Simulation summary

When MnTa$_{2}$B$_{2}$ in Immm, #71 is calculated with r2SCAN, the mean Bader basin volume V$_{Bader}$ of Ta is 12.8 Å^3, the mean Bader basin volume V$_{Bader}$ of Mn is 11.0 Å^3 and the mean Bader basin volume V$_{Bader}$ of B is 10.0 Å^3.

We ran r2SCAN+rVV10 on K$_{4}$RbBr$_{5}$ in I4/mmm, #139 and found that its mean Bader basin volume V$_{Bader}$ of Rb is 27.9 Å^3, its mean Bader basin volume V$_{Bader}$ of K is 22.4 Å^3 and its mean Bader basin volume V$_{Bader}$ of Br is 48.5 Å^3.